θ-alumina [C2/m], (F_O + F_O) complex, charge +1, spin 1/2, on the O site with 3 Al at a mean 1.83 Å and the O site with 3 Al at a mean 1.79 Å, about C1 symmetry, nucleus: O with 3 Al at 1.76 to 1.88 Å, 3.07 Å from the atom with the most spin | DD-PBE0 on HSE06 geometries (remark: this charge is never the stable one) | ¹⁷O isotropic hyperfine coupling constant: -32.2 MHz | anisotropic part b of the ¹⁷O hyperfine interaction (A∥ = a_iso + 2b): -4.33 MHz | CQ(¹⁷O): 3.12 MHz | spin-up minus spin-down electron count in the atom's Voronoi cell: 0.046 electrons
Si(100)-(2×1) with the dangling bond of each dimer atom saturated by H, gain peak (mostly the C-H stretch of CH bonded to two C) in the infrared difference spectrum (after less before, reacting groups only, field normal to the surface, 20 cm-1 line width) of the step Si-H* + CoCp2 → Si-C5H5* + CoH(C5H5), cell covering 1.2 square nanometres | r2SCAN+rVV10 (remark: not checked against measurements; the product may have lower forms) | IR intensity gain per cell, expressed as a single line of equal peak height: 1.5 km/mol